Simulation summary

formula, case, functional, remark, large-signal out-of-plane permittivity over ±1 MV/cm, change in out-of-plane polarization from 0 to 1 MV/cm [μC/cm2], energy density ∫E dP on charging to 1 MV/cm along the surface normal [J/cm³]
rutile TiO2, "(100) film strained 25% of the way to the lattice of SnO2, space group Pnn2, the ideal rutile cell's axes, single domain at 0 K and fixed strain", r²SCAN+rVV10 with PBEsol's Born charges and ε∞, "this method missed its lab check; functionals disagree on how polar it is; the cell is polar, so this may be a frozen ferroelectric's response; undoped rutile TiO2 comes out much too soft", 287, 25.29, 11.45